* TaC (space group Fm-3m), dissolved Os, rich limits set by the pure elements or spontaneous vacancies, ignoring other compounds: RPBE on r2SCAN geometries (remark: the same calculation in r2SCAN missed its lab check) equilibrium activation energy of diffusion by Ta vacancies, from its most stable site (Ta-rich) 6.69 eV, equilibrium activation energy of diffusion by C vacancies, from its most stable site (Ta-rich) 5.58 eV, equilibrium activation energy of diffusion by Ta vacancies, from its most stable site (C-rich) 6.28 eV, equilibrium activation energy of diffusion by C vacancies, from its most stable site (C-rich) 6.82 eV